r²SCAN+rVV10 run on intermetallic AuBi in #194 finished: gold 5d density of states at the Fermi energy per eV per gold atom = 0.098, bismuth 6s density of states at the Fermi energy per eV per bismuth atom = 0.028, bismuth 6p density of states at the Fermi energy per eV per bismuth atom = 0.58